DFT results

1. intermetallic Mg<sub>3</sub>Zr<sub>2</sub>Ru in P4/mmm: HSE06 hybrid DFT (remark: doubtful: it includes the strain energy of another functional's geometry) formation enthalpy -0.2 eV atom⁻¹
2. SnPtTe<sub>4</sub> (tin platinum telluride) in P2/m: LAK (remark: doubtful: it includes the strain energy of another functional's geometry) formation enthalpy -0.1 eV atom⁻¹
3. Mn4STe3 in R3m: r2SCAN meta-GGA (remark: not the ground state) formation enthalpy -0.6 eV atom⁻¹
4. intermetallic WPtNi<sub>2</sub> in I-4m2: WC (remark: doubtful: it includes the strain energy of another functional's geometry) formation enthalpy -0.2 eV atom⁻¹
5. Sc4Au4SnGe3 in P-43m: r2SCAN meta-GGA formation enthalpy -0.8 eV atom⁻¹
6. Ge<sub>3</sub>PbSi<sub>2</sub>Sn<sub>4</sub> in R3m: PBEsol+SOC (remark: doubtful: it includes the strain energy of another functional's geometry) formation enthalpy 0.2 eV atom⁻¹
7. intermetallic BaMgIn<sub>2</sub> in Fm-3m: HSE06 hybrid DFT formation enthalpy -0.3 eV atom⁻¹
8. OPTa in P2<sub>1</sub>/c: SevenNet-0 (machine-learned potential) formation enthalpy -1.4 eV atom⁻¹
9. AlGa3N3P in Cm: HSE06 hybrid DFT formation enthalpy -0.5 eV atom⁻¹
10. Hg<sub>2</sub>Mg<sub>2</sub>Se<sub>3</sub>Te in Fmm2: HSE06 hybrid DFT formation enthalpy -0.8 eV atom⁻¹
11. TiSi3C4 in P3m1: RPA@r²SCAN formation enthalpy -0.2 eV atom⁻¹
12. Cs3RbAu2P2 in Pm: PET-MAD-S 1.6 (machine-learned potential) formation enthalpy -0.6 eV atom⁻¹
13. AgMn2GaTe4 in I-42m: DFT-LDA (remark: doubtful: it includes the strain energy of another functional's geometry) formation enthalpy 0.1 eV atom⁻¹
14. BaScAgSe<sub>3</sub> (barium scandium silver selenide) in Cmcm: r2SCAN meta-GGA formation enthalpy -1.7 eV atom⁻¹
15. LaPdZnGe<sub>2</sub> (lanthanum palladium zinc germanide) in I-4m2: WC formation enthalpy -0.8 eV atom⁻¹
16. intermetallic NbMo<sub>4</sub> in R-3m: RPA@r²SCAN formation enthalpy -0.1 eV atom⁻¹
17. AsBi<sub>2</sub>Ga<sub>5</sub>P<sub>2</sub> in C2: DFT-LDA formation enthalpy -0.2 eV atom⁻¹
18. Cu3As in P6322: vdW-DF-C09 formation enthalpy 0.3 eV atom⁻¹; vs expt.: Cu3As (phase not stated): formation enthalpy = -2.8 kcal/mol (298 K)
19. Li3As in Fm-3m: AM05 formation enthalpy -0.7 eV atom⁻¹; vs expt.: Li3As (P63/mmc): formation enthalpy = -340 kJ/mol, or -0.881 eV/atom
20. CdZnSn2As4 in I-4: WC formation enthalpy -0.1 eV atom⁻¹
21. Ge<sub>4</sub>O<sub>9</sub>Sr in C2: BLYP+D3(BJ) formation enthalpy -2.0 eV atom⁻¹
22. Ti<sub>5</sub>TaAl<sub>2</sub>C<sub>4</sub> (titanium tantalum aluminum carbide) in P-3m1: HSE06 hybrid DFT formation enthalpy -0.9 eV atom⁻¹
23. intermetallic MgSc<sub>3</sub>Pd<sub>2</sub> in P4/mmm: DFT (PBEsol) formation enthalpy -0.6 eV atom⁻¹
24. PtMn3B2 in Fmm2: DFT (PBEsol) formation enthalpy -0.3 eV atom⁻¹